Simulation summary

| formula | space group | system | method | result |
|---|---|---|---|---|
| Cs3KRb2O6 | Imm2 | +2.4% biaxial strain in the (001) plane | N12 | electron effective mass m* 0.67 m_0 |
| C4H5BrClN3 | #2 | biaxial ε∥ = +4.5%, (001) plane | r2SCAN+rVV10 | strain energy 2.628 meV atom⁻¹; average of the two in-plane principal stresses (tension taken as positive) 0.633 GPa |
| cobalt diiodide | - | two-dimensional (2D) nanosheet | DFT (PBEsol) | magnetic moment per atom 0.33 μ_B/atom |
| YNaSSe | #160 | [0001]–[1-100] shear strain: +3% | HSE06+BSE | optical transition energy (median) 5.649 eV |